Relaxed structures from a DFT study of an O vacancy near the interface of SiO2 on Si(001) (model 3)

They can include metastable forms and reference structures, such as a clean host or a free molecule. Learned potentials proposed many of the starting structures, and made any amorphous part.

A reaction's end (H8O68Si133), relaxed in r2SCAN:
209
Lattice="10.8886 0 0 0 10.8886 0 0.5359 0.1607 30.0152" pbc="T T T"
O 2.827 8.211 0.145
O 8.335 2.722 0.245
Si 4.428 4.116 0.645
Si 1.673 7.118 0.6
Si 3.949 9.332 0.619
Si 1.308 1.314 0.724
Si 9.164 9.117 0.747
Si 7.269 1.577 0.777
Si 9.449 3.794 0.828
Si 7.473 7.398 0.768
Si 2.837 5.427 1.843
Si 5.595 8.23 1.939
Si 2.852 0.054 1.969
Si 8.342 5.539 1.969
Si 0.113 8.224 1.973
Si 5.7 2.785 2.069
Si 8.322 10.862 2.1
Si 0.059 2.643 2.178
Si 4.245 1.404 3.335
Si 1.506 4.11 3.323
Si 4.238 6.783 3.259
Si 1.476 9.588 3.349
Si 7.004 4.185 3.406
Si 9.733 6.81 3.381
Si 6.857 9.586 3.409
Si 9.648 1.289 3.522
Si 2.871 8.172 4.637
Si 2.872 2.761 4.695
Si 0.181 5.454 4.741
Si 5.573 5.492 4.724
Si 8.295 8.189 4.692
Si 5.551 0.06 4.77
Si 8.311 2.759 4.766
Si 0.163 10.869 4.819
Si 1.519 1.399 6.095
Si 6.931 1.414 6.116
Si 4.222 4.12 6.08
Si 9.699 4.097 6.104
Si 1.538 6.836 6.071
Si 6.944 6.847 6.085
Si 4.191 9.538 6.066
Si 9.645 9.519 6.114
Si 8.312 5.465 7.429
Si 0.145 8.167 7.437
Si 5.574 8.208 7.442
Si 2.854 10.906 7.442
Si 0.155 2.738 7.472
Si 5.575 2.772 7.456
Si 2.876 5.481 7.459
Si 8.3 10.921 7.46
Si 4.212 1.397 8.785
Si 9.666 1.385 8.838
Si 1.516 4.104 8.818
Si 6.955 4.12 8.811
Si 4.235 6.848 8.832
Si 9.68 6.808 8.794
Si 1.484 9.547 8.8
Si 6.921 9.573 8.817
Si 8.302 8.173 10.123
Si 5.554 0.071 10.161
Si 2.882 2.744 10.175
Si 8.297 2.76 10.194
Si 11.029 5.449 10.165
Si 5.611 5.479 10.18
Si 2.85 8.216 10.181
Si 11.029 10.895 10.181
Si 1.527 1.367 11.526
Si 6.887 1.426 11.548
Si 4.256 4.11 11.536
Si 1.506 6.8 11.518
Si 6.981 6.835 11.541
Si 9.635 9.515 11.497
Si 4.191 9.627 11.535
Si 9.671 4.119 11.558
Si 11.056 2.724 12.848
Si 10.97 8.112 12.842
Si 5.593 8.255 12.799
Si 8.226 10.868 12.806
Si 2.913 5.473 12.882
Si 5.575 2.803 12.99
Si 8.326 5.481 12.959
Si 2.854 10.955 12.987
Si 9.607 1.336 14.071
Si 1.556 4.07 14.203
Si 4.292 6.923 14.176
Si 1.431 9.446 14.165
Si 6.89 9.555 14.244
Si 4.213 1.47 14.408
Si 6.955 4.183 14.378
Si 9.686 6.824 14.363
Si 10.876 10.776 15.405
Si 8.385 2.691 15.536
Si 2.828 8.152 15.535
Si 11.146 5.403 15.602
Si 8.261 8.237 15.643
Si 5.72 5.795 15.669
Si 5.587 10.926 15.672
Si 3.044 3.067 15.768
O 1.066 0.881 16.142
Si 10.12 3.66 16.781
Si 7.25 1.184 16.933
Si 4.036 4.849 16.89
Si 1.954 6.434 16.899
Si 4.005 9.647 16.88
Si 9.396 9.791 16.925
O 2.36 2.617 17.245
Si 6.91 7.168 17.237
Si 0.838 2.029 17.259
O 8.34 10.947 17.493
H 3.086 10.571 17.602
O 6.589 2.107 18.119
H 9.684 4.022 18.143
O 4.842 4.199 18.19
O 1.175 7.103 18.205
O 10.085 8.961 18.174
Si 5.372 8.552 18.376
O 0.348 1.29 18.61
Si 6.168 3.509 18.828
H 1.71 4.267 18.826
O 7.46 4.509 18.846
O 9.583 6.415 18.874
Si 10.689 7.62 18.89
Si 7.991 6.045 19.085
H 1.168 4.64 19.17
O 5.998 9.805 19.259
O 4.728 7.513 19.492
Si 10.907 1.192 20.183
O 5.761 3.168 20.34
O 11.076 8.053 20.402
O 9.306 1.085 20.491
O 7.771 6.328 20.689
Si 5.643 10.371 20.742
O 0.691 10.7 20.718
O 4.692 0.784 20.762
O 0.605 2.514 20.875
O 3.212 2.9 21.055
Si 4.543 7.633 21.106
Si 4.706 2.336 21.228
Si 10.941 9.351 21.356
O 7.03 10.807 21.428
O 3.037 7.164 21.466
O 4.859 9.175 21.521
Si 8.601 0.151 21.628
O 1.55 4.878 21.581
O 9.354 9.605 21.607
Si 1.768 3.257 21.703
O 5.55 6.677 21.922
Si 7.046 6.112 22.132
Si 2.366 6.016 22.39
O 7.015 4.553 22.593
O 5.249 2.519 22.745
O 0.8 9.093 22.755
O 8.817 0.851 23.062
O 3.556 5.215 23.139
O 1.618 2.711 23.211
O 7.738 6.958 23.334
O 1.447 6.686 23.531
Si 6.261 3.487 23.565
H 2.078 3.161 23.928
Si 0.698 8.045 23.975
O 10.058 7.684 24.261
O 7.294 2.545 24.371
Si 8.149 1.178 24.488
O 5.419 4.323 24.672
Si 4.002 5.089 24.678
Si 8.599 7.199 24.686
O 7.21 10.808 24.938
O 2.821 4.192 25.348
O 4.128 6.549 25.342
O 1.351 8.676 25.293
O 9.37 1.426 25.518
O 8.707 5.797 25.509
O 7.982 8.361 25.644
O 5.465 8.832 25.744
Si 6.916 9.552 25.929
H 2.885 10.6 25.884
O 0.792 2.707 26.179
Si 4.578 7.654 26.438
Si 2.175 9.448 26.448
Si 10.188 2.237 26.644
Si 2.077 3.57 26.642
O 9.369 3.602 26.977
Si 8.985 5.182 26.983
O 3.259 8.374 27.046
O 3.146 2.607 27.372
O 5.309 4.161 27.433
O 6.971 10.172 27.434
O 1.675 4.795 27.606
O 5.432 6.844 27.564
O 1.144 9.976 27.582
O 5.421 1.45 27.731
O 10.214 6.025 27.659
O 7.632 5.359 27.844
O 10.38 1.197 27.88
Si 4.607 2.815 28.027
Si 6.049 5.448 28.118
Si 6.185 0.228 28.491
Si 0.597 5.54 28.55
Si 11.054 10.781 28.586
O 9.945 9.754 29.186
O 1.378 6.747 29.29
H 7.725 7.319 29.35
O 5.112 10.197 29.289
O 7.234 0.923 29.496
O 4.465 3.098 29.617
O 10.915 4.463 29.603
H 2.368 2.418 29.749
O 5.795 5.356 29.723
O 0.973 0.364 29.901

A reaction's end (H8O68Si133), relaxed in r2SCAN:
209
Lattice="10.8886 0 0 0 10.8886 0 0.5359 0.1607 30.0152" pbc="T T T"
O 2.817 8.211 0.163
O 8.325 2.723 0.252
Si 4.403 4.121 0.64
Si 1.665 7.116 0.616
Si 3.934 9.335 0.64
Si 1.292 1.307 0.726
Si 7.253 1.581 0.781
Si 9.439 3.793 0.838
Si 7.456 7.4 0.777
Si 9.147 9.119 0.754
Si 2.825 5.428 1.859
Si 2.833 0.055 1.984
Si 8.328 5.539 1.974
Si 0.097 8.225 1.979
Si 5.582 8.231 1.956
Si 5.679 2.788 2.066
Si 8.305 10.864 2.107
Si 0.047 2.638 2.187
Si 4.231 1.407 3.343
Si 1.492 4.107 3.335
Si 4.225 6.783 3.275
Si 6.987 4.185 3.408
Si 9.717 6.81 3.387
Si 1.459 9.588 3.358
Si 6.846 9.588 3.423
Si 9.633 1.288 3.532
Si 2.855 8.176 4.65
Si 2.861 2.761 4.708
Si 0.165 5.456 4.749
Si 5.563 5.491 4.736
Si 8.284 8.188 4.704
Si 5.537 0.064 4.781
Si 8.295 2.761 4.773
Si 0.149 10.869 4.83
Si 1.508 1.398 6.108
Si 6.918 1.417 6.129
Si 4.214 4.119 6.093
Si 9.683 4.099 6.114
Si 1.519 6.841 6.08
Si 6.934 6.845 6.098
Si 4.177 9.541 6.079
Si 9.636 9.517 6.125
Si 8.301 5.465 7.447
Si 0.142 2.74 7.48
Si 5.566 2.774 7.478
Si 2.862 5.484 7.458
Si 0.134 8.171 7.458
Si 5.563 8.209 7.452
Si 2.844 10.91 7.461
Si 8.292 10.92 7.465
Si 4.203 1.399 8.809
Si 9.655 1.383 8.845
Si 1.508 4.107 8.819
Si 6.947 4.12 8.837
Si 4.216 6.847 8.834
Si 9.666 6.81 8.815
Si 1.475 9.553 8.824
Si 6.914 9.575 8.823
Si 8.283 8.178 10.14
Si 5.558 0.069 10.176
Si 8.291 2.746 10.214
Si 2.871 2.758 10.189
Si 11.027 5.446 10.171
Si 5.584 5.483 10.189
Si 2.848 8.217 10.195
Si 11.02 10.91 10.203
Si 1.522 1.391 11.548
Si 1.503 6.798 11.524
Si 6.938 6.845 11.547
Si 9.618 9.529 11.508
Si 4.205 9.62 11.548
Si 6.878 1.42 11.584
Si 4.248 4.11 11.563
Si 9.683 4.099 11.56
Si 10.961 8.119 12.825
Si 11.067 2.74 12.908
Si 8.282 5.444 12.895
Si 2.911 5.484 12.906
Si 5.582 8.261 12.865
Si 8.219 10.868 12.853
Si 2.885 0.09 12.968
Si 5.557 2.796 13.028
Si 9.595 1.346 14.119
Si 1.453 9.483 14.094
Si 4.26 6.926 14.237
Si 1.577 4.11 14.267
Si 9.606 6.804 14.254
Si 6.886 9.568 14.324
Si 6.959 4.18 14.382
Si 4.205 1.459 14.467
Si 10.923 10.768 15.373
Si 11.008 5.434 15.522
Si 2.796 8.236 15.521
Si 8.342 2.673 15.603
Si 8.27 8.161 15.634
Si 5.732 5.792 15.68
Si 5.601 10.957 15.789
Si 3.038 3.052 15.852
O 1.083 0.889 16.136
Si 10.106 3.678 16.767
Si 1.649 6.634 16.78
Si 4.021 9.623 16.936
Si 9.506 9.662 16.859
Si 4.541 4.388 17.005
H 2.689 5.61 17.023
Si 7.382 1.084 17.084
Si 0.791 2.026 17.254
O 2.291 2.657 17.312
Si 6.961 7.085 17.277
O 8.444 10.777 17.397
O 5.779 3.412 17.502
H 3.126 10.517 17.727
H 9.78 4.092 18.142
O 10.109 8.938 18.199
H 3.982 4.899 18.279
O 1.14 7.129 18.255
Si 5.428 8.5 18.39
O 11.135 1.243 18.561
O 7.238 1.749 18.591
Si 6.621 3.222 18.863
O 9.611 6.429 19.016
Si 10.69 7.644 18.985
O 7.725 4.397 19.065
Si 8.043 5.996 19.177
O 6.059 9.778 19.238
O 4.787 7.497 19.535
O 5.661 3.248 20.148
Si 10.884 1.243 20.154
O 9.308 1.161 20.547
O 11.114 8.121 20.469
O 4.722 0.824 20.622
O 0.612 2.62 20.7
O 7.706 6.395 20.729
Si 5.67 10.407 20.688
O 0.695 10.786 20.749
O 3.197 2.921 20.993
Si 4.696 2.372 21.103
Si 4.551 7.691 21.133
O 1.581 4.972 21.4
Si 10.953 9.437 21.396
O 7.027 10.861 21.418
O 3.03 7.269 21.472
O 4.864 9.245 21.495
Si 8.594 0.2 21.646
Si 1.747 3.35 21.574
O 9.357 9.662 21.61
O 5.514 6.745 22.016
Si 7.007 6.156 22.176
Si 2.325 6.082 22.314
O 5.27 2.539 22.61
O 6.982 4.583 22.588
O 0.788 9.192 22.811
O 8.79 0.869 23.096
O 1.501 2.846 23.086
O 3.471 5.253 23.101
O 1.348 6.71 23.43
O 7.719 6.974 23.38
Si 6.213 3.493 23.52
H 1.955 3.264 23.825
Si 0.67 8.074 23.968
O 10.027 7.749 24.274
O 7.219 2.549 24.357
Si 8.092 1.194 24.506
O 5.324 4.299 24.61
Si 3.929 5.103 24.634
Si 8.588 7.227 24.72
O 7.163 10.816 24.95
O 2.745 4.212 25.307
O 4.088 6.547 25.328
O 1.365 8.615 25.303
O 8.724 5.822 25.534
O 9.296 1.456 25.552
O 7.96 8.376 25.684
O 5.438 8.825 25.732
Si 6.879 9.558 25.941
H 2.852 10.583 25.878
O 0.759 2.697 26.162
Si 4.553 7.646 26.427
Si 2.157 9.428 26.453
Si 2.038 3.575 26.614
Si 10.158 2.245 26.658
O 9.369 3.624 27.009
Si 8.98 5.202 27.009
O 3.25 8.372 27.063
O 3.128 2.627 27.335
O 5.307 4.158 27.418
O 6.927 10.174 27.446
O 5.414 6.836 27.544
O 1.637 4.791 27.591
O 1.113 9.962 27.574
O 5.384 1.452 27.741
O 10.195 6.047 27.702
O 10.367 1.197 27.884
O 7.617 5.37 27.853
Si 4.579 2.826 28.014
Si 6.032 5.448 28.112
Si 6.154 0.237 28.504
Si 0.588 5.539 28.564
Si 11.037 10.776 28.586
O 9.925 9.756 29.192
O 1.388 6.736 29.299
O 5.09 10.209 29.314
H 7.7 7.326 29.359
O 7.215 0.936 29.495
O 4.423 3.12 29.601
O 10.916 4.458 29.619
H 2.35 2.411 29.75
O 5.767 5.363 29.716
O 0.967 0.353 29.897

A reaction's end (H8O68Si133), relaxed in r2SCAN:
209
Lattice="10.8886 0 0 0 10.8886 0 0.5359 0.1607 30.0152" pbc="T T T"
O 2.811 8.203 0.139
O 8.319 2.714 0.239
Si 4.412 4.107 0.639
Si 1.657 7.109 0.594
Si 3.933 9.324 0.613
Si 1.291 1.305 0.718
Si 9.148 9.109 0.741
Si 7.253 1.569 0.771
Si 9.433 3.786 0.822
Si 7.457 7.389 0.762
Si 2.821 5.418 1.837
Si 5.578 8.222 1.933
Si 2.835 0.045 1.963
Si 8.326 5.53 1.964
Si 0.097 8.216 1.967
Si 5.684 2.776 2.063
Si 8.306 10.854 2.094
Si 0.043 2.634 2.172
Si 4.229 1.395 3.329
Si 1.49 4.101 3.317
Si 4.221 6.774 3.253
Si 1.46 9.58 3.343
Si 6.988 4.177 3.4
Si 9.717 6.802 3.375
Si 6.841 9.577 3.403
Si 9.632 1.28 3.516
Si 2.855 8.164 4.631
Si 2.856 2.752 4.689
Si 0.165 5.446 4.735
Si 5.557 5.484 4.718
Si 8.279 8.18 4.687
Si 5.534 0.051 4.764
Si 8.295 2.75 4.76
Si 0.146 10.861 4.813
Si 1.503 1.39 6.089
Si 6.915 1.406 6.11
Si 4.206 4.112 6.074
Si 9.683 4.089 6.098
Si 1.522 6.828 6.065
Si 6.928 6.838 6.079
Si 4.175 9.529 6.06
Si 9.629 9.511 6.108
Si 8.296 5.456 7.423
Si 5.558 8.2 7.436
Si 11.018 8.158 7.431
Si 2.838 10.898 7.436
Si 0.139 2.73 7.466
Si 5.559 2.764 7.45
Si 2.86 5.472 7.453
Si 8.284 10.913 7.454
Si 4.196 1.389 8.779
Si 9.65 1.377 8.832
Si 1.5 4.095 8.812
Si 6.939 4.111 8.805
Si 4.219 6.839 8.826
Si 9.664 6.799 8.788
Si 1.468 9.539 8.794
Si 6.905 9.564 8.812
Si 8.286 8.164 10.117
Si 5.538 0.062 10.155
Si 2.866 2.735 10.17
Si 8.281 2.752 10.188
Si 11.013 5.441 10.159
Si 5.595 5.47 10.174
Si 2.834 8.207 10.175
Si 11.013 10.886 10.175
Si 1.511 1.359 11.52
Si 6.871 1.418 11.542
Si 4.24 4.101 11.53
Si 1.491 6.792 11.513
Si 6.965 6.827 11.535
Si 9.62 9.506 11.491
Si 4.175 9.619 11.529
Si 9.656 4.11 11.552
Si 11.041 2.716 12.843
Si 10.954 8.104 12.836
Si 5.577 8.246 12.793
Si 8.21 10.86 12.8
Si 2.897 5.464 12.876
Si 5.559 2.795 12.985
Si 8.311 5.472 12.954
Si 2.838 10.946 12.982
Si 9.591 1.327 14.065
Si 1.54 4.062 14.198
Si 4.276 6.915 14.17
Si 1.416 9.437 14.159
Si 6.874 9.547 14.239
Si 4.198 1.462 14.402
Si 6.939 4.174 14.373
Si 9.67 6.815 14.358
Si 10.86 10.767 15.399
Si 8.37 2.683 15.53
Si 2.812 8.143 15.529
Si 11.131 5.394 15.597
Si 8.245 8.229 15.637
Si 5.705 5.787 15.663
Si 5.571 10.917 15.666
Si 3.029 3.059 15.762
O 1.05 0.872 16.135
Si 10.105 3.651 16.776
Si 7.234 1.175 16.927
Si 4.02 4.84 16.884
Si 1.938 6.426 16.894
Si 3.99 9.639 16.874
Si 9.38 9.783 16.919
O 2.345 2.608 17.24
Si 6.895 7.159 17.231
Si 0.822 2.02 17.253
O 8.324 10.938 17.487
H 3.069 10.562 17.596
O 6.574 2.098 18.113
H 9.669 4.013 18.138
O 4.827 4.19 18.184
O 1.16 7.095 18.2
O 10.069 8.952 18.168
Si 5.357 8.544 18.37
O 0.332 1.281 18.604
Si 6.153 3.501 18.822
H 1.693 4.258 18.814
O 7.445 4.5 18.84
O 9.567 6.406 18.869
Si 10.674 7.612 18.884
Si 7.975 6.037 19.08
H 1.15 4.633 19.157
O 5.982 9.797 19.253
O 4.712 7.505 19.486
Si 10.891 1.185 20.176
O 5.746 3.159 20.334
O 11.059 8.045 20.397
O 9.29 1.078 20.484
O 7.755 6.319 20.683
Si 5.627 10.364 20.736
O 0.675 10.692 20.712
O 4.675 0.776 20.755
O 0.59 2.506 20.867
O 3.197 2.894 21.047
Si 4.527 7.625 21.101
Si 4.69 2.329 21.221
Si 10.925 9.344 21.35
O 7.015 10.801 21.421
O 3.021 7.157 21.46
O 4.844 9.167 21.515
Si 8.585 0.144 21.622
O 1.534 4.871 21.573
O 9.339 9.599 21.601
Si 1.753 3.25 21.695
O 5.534 6.668 21.916
Si 7.03 6.103 22.126
Si 2.349 6.009 22.384
O 6.999 4.544 22.587
O 5.232 2.511 22.739
O 0.785 9.086 22.749
O 8.8 0.845 23.055
O 3.538 5.207 23.133
O 1.603 2.704 23.203
O 7.721 6.949 23.328
O 1.429 6.678 23.524
Si 6.244 3.479 23.56
H 2.063 3.153 23.92
Si 0.682 8.037 23.969
O 10.04 7.678 24.253
O 7.276 2.537 24.366
Si 8.132 1.169 24.482
O 5.402 4.316 24.666
Si 3.985 5.081 24.672
Si 8.583 7.191 24.68
O 7.194 10.798 24.931
O 2.804 4.184 25.341
O 4.111 6.541 25.336
O 1.333 8.667 25.288
O 9.353 1.418 25.512
O 8.693 5.789 25.502
O 7.965 8.352 25.639
O 5.449 8.824 25.738
Si 6.9 9.543 25.922
H 2.867 10.591 25.877
O 0.776 2.698 26.173
Si 4.561 7.646 26.432
Si 2.158 9.439 26.442
Si 10.172 2.228 26.638
Si 2.06 3.561 26.635
O 9.353 3.594 26.972
Si 8.969 5.174 26.976
O 3.242 8.366 27.04
O 3.13 2.598 27.365
O 5.292 4.153 27.426
O 6.954 10.164 27.428
O 1.658 4.786 27.6
O 5.415 6.835 27.557
O 1.127 9.968 27.576
O 5.404 1.442 27.725
O 10.197 6.017 27.654
O 7.615 5.351 27.837
O 10.363 1.189 27.874
Si 4.59 2.807 28.021
Si 6.033 5.44 28.111
Si 6.168 0.22 28.484
Si 0.581 5.531 28.544
Si 11.037 10.773 28.58
O 9.929 9.745 29.18
O 1.362 6.738 29.284
H 7.709 7.31 29.344
O 5.096 10.188 29.283
O 7.218 0.915 29.49
O 4.449 3.089 29.611
O 10.899 4.455 29.598
H 2.352 2.41 29.743
O 5.779 5.348 29.716
O 0.956 0.356 29.895

A reaction's end (H8O68Si133), relaxed in r2SCAN:
209
Lattice="10.8886 0 0 0 10.8886 0 0.5359 0.1607 30.0152" pbc="T T T"
O 8.311 2.718 0.247
O 2.803 8.207 0.157
Si 4.389 4.116 0.633
Si 1.651 7.112 0.611
Si 3.92 9.33 0.635
Si 1.278 1.301 0.721
Si 9.133 9.114 0.749
Si 7.24 1.576 0.776
Si 9.426 3.788 0.833
Si 7.442 7.395 0.773
Si 2.812 5.423 1.854
Si 2.82 0.05 1.978
Si 8.314 5.533 1.969
Si 0.083 8.22 1.974
Si 5.568 8.226 1.951
Si 5.665 2.783 2.06
Si 8.291 10.859 2.102
Si 10.923 2.633 2.182
Si 4.218 1.401 3.338
Si 1.479 4.102 3.33
Si 4.212 6.778 3.271
Si 6.973 4.179 3.403
Si 9.703 6.805 3.382
Si 1.445 9.583 3.354
Si 6.832 9.582 3.419
Si 9.62 1.283 3.527
Si 2.842 8.17 4.645
Si 2.847 2.755 4.703
Si 0.151 5.451 4.745
Si 5.549 5.485 4.731
Si 8.271 8.182 4.7
Si 5.523 0.059 4.776
Si 8.281 2.755 4.768
Si 0.136 10.863 4.825
Si 1.494 1.392 6.103
Si 6.905 1.412 6.124
Si 4.2 4.113 6.088
Si 9.669 4.094 6.109
Si 1.506 6.835 6.075
Si 6.92 6.84 6.093
Si 4.163 9.536 6.074
Si 9.622 9.511 6.12
Si 8.287 5.459 7.443
Si 5.549 8.204 7.447
Si 11.016 2.734 7.475
Si 5.552 2.768 7.473
Si 2.848 5.478 7.454
Si 11.009 8.165 7.454
Si 2.83 10.904 7.456
Si 8.278 10.914 7.461
Si 4.189 1.393 8.805
Si 9.641 1.377 8.841
Si 1.494 4.101 8.815
Si 6.934 4.114 8.833
Si 4.202 6.841 8.83
Si 9.652 6.804 8.81
Si 1.461 9.548 8.819
Si 6.9 9.569 8.818
Si 8.269 8.172 10.136
Si 5.544 0.063 10.172
Si 8.277 2.74 10.209
Si 2.856 2.752 10.185
Si 11.012 5.44 10.167
Si 5.57 5.477 10.184
Si 2.834 8.211 10.191
Si 11.006 10.904 10.199
Si 1.508 1.385 11.544
Si 1.488 6.792 11.52
Si 6.924 6.839 11.543
Si 9.603 9.523 11.504
Si 4.191 9.614 11.544
Si 6.864 1.414 11.58
Si 4.233 4.105 11.559
Si 9.669 4.093 11.556
Si 10.946 8.113 12.821
Si 8.205 10.862 12.849
Si 11.052 2.734 12.904
Si 8.268 5.438 12.892
Si 2.896 5.479 12.902
Si 5.567 8.255 12.861
Si 2.87 0.084 12.964
Si 5.542 2.79 13.024
Si 9.58 1.341 14.116
Si 1.438 9.478 14.09
Si 4.245 6.92 14.233
Si 1.562 4.105 14.263
Si 9.592 6.798 14.251
Si 6.871 9.562 14.32
Si 6.944 4.174 14.378
Si 4.19 1.453 14.463
Si 10.908 10.761 15.37
Si 10.993 5.427 15.519
Si 2.781 8.23 15.516
Si 8.327 2.667 15.6
Si 8.255 8.155 15.631
Si 5.717 5.786 15.675
Si 3.024 3.046 15.848
Si 5.587 10.951 15.784
O 1.068 0.884 16.13
Si 10.091 3.671 16.765
Si 1.633 6.63 16.777
Si 4.006 9.618 16.931
Si 9.491 9.656 16.856
Si 4.527 4.382 17
H 2.674 5.608 17.022
Si 7.366 1.079 17.081
Si 0.777 2.019 17.25
O 2.277 2.651 17.308
Si 6.946 7.078 17.273
O 8.428 10.772 17.393
O 5.766 3.407 17.497
H 3.112 10.511 17.723
H 9.763 4.084 18.139
O 10.09 8.933 18.199
H 3.967 4.89 18.274
O 1.123 7.126 18.252
Si 5.412 8.493 18.384
O 11.125 1.234 18.557
O 7.221 1.743 18.588
Si 6.604 3.216 18.86
O 9.595 6.421 19.012
Si 10.673 7.638 18.983
O 7.707 4.39 19.066
Si 8.028 5.989 19.175
O 6.045 9.769 19.234
O 4.767 7.489 19.527
Si 10.871 1.232 20.149
O 5.64 3.241 20.142
O 9.294 1.148 20.538
O 11.096 8.113 20.469
O 4.709 0.815 20.619
O 0.596 2.609 20.697
O 7.692 6.39 20.727
Si 5.656 10.397 20.684
O 0.683 10.776 20.746
O 3.181 2.906 20.999
Si 4.681 2.362 21.101
Si 4.533 7.681 21.126
O 1.565 4.962 21.394
Si 10.94 9.429 21.396
O 7.014 10.848 21.414
O 3.012 7.26 21.465
O 4.85 9.234 21.49
Si 8.58 0.193 21.643
Si 1.729 3.34 21.573
O 9.346 9.655 21.616
O 5.495 6.732 22.006
Si 6.989 6.148 22.171
Si 2.308 6.072 22.307
O 5.263 2.527 22.606
O 6.969 4.575 22.583
O 0.78 9.183 22.809
O 8.773 0.872 23.088
O 1.477 2.842 23.085
O 3.455 5.243 23.094
O 1.332 6.698 23.425
O 7.692 6.968 23.378
Si 6.2 3.485 23.516
H 1.932 3.259 23.824
Si 0.653 8.061 23.963
O 10.007 7.739 24.255
O 7.206 2.545 24.36
Si 8.08 1.19 24.501
O 5.308 4.291 24.603
Si 3.914 5.098 24.626
Si 8.57 7.22 24.713
O 7.153 10.81 24.944
O 2.729 4.211 25.302
O 4.077 6.544 25.315
O 1.338 8.596 25.307
O 9.286 1.45 25.545
O 8.709 5.816 25.527
O 7.949 8.371 25.68
O 5.427 8.821 25.726
Si 6.868 9.553 25.935
H 2.827 10.569 25.858
O 0.747 2.694 26.159
Si 4.54 7.641 26.418
Si 2.138 9.416 26.446
Si 2.026 3.571 26.61
Si 10.146 2.24 26.653
O 9.354 3.617 27.003
Si 8.967 5.196 27.002
O 3.237 8.365 27.054
O 3.118 2.623 27.327
O 5.298 4.151 27.412
O 6.915 10.169 27.44
O 5.4 6.829 27.535
O 1.627 4.786 27.59
O 1.102 9.956 27.571
O 5.371 1.445 27.736
O 10.183 6.04 27.693
O 7.605 5.367 27.848
O 10.354 1.191 27.879
Si 4.568 2.821 28.008
Si 6.02 5.443 28.105
Si 6.142 0.231 28.499
Si 0.575 5.534 28.559
Si 11.024 10.77 28.581
O 9.911 9.75 29.187
O 1.372 6.732 29.294
O 5.079 10.202 29.309
H 7.686 7.322 29.355
O 7.203 0.931 29.49
O 4.41 3.116 29.595
O 10.901 4.455 29.614
H 2.336 2.404 29.743
O 5.753 5.358 29.709
O 0.952 0.348 29.893
